| Compound | Symmetry | Functional | Mean atomic volume [A^3/atom] |
|---|---|---|---|
| Mg7SCl12 | R-3 | r2SCAN | 22.0 |
| Sr2SI2 | No. 166 | r²SCAN+rVV10 | 36.8 |
| HgZnGeS4 | No. 82 | r2SCAN | 22.5 |
| chromium zirconium selenide (CrZrSe4) | No. 10 | r²SCAN+rVV10 | 22.8 |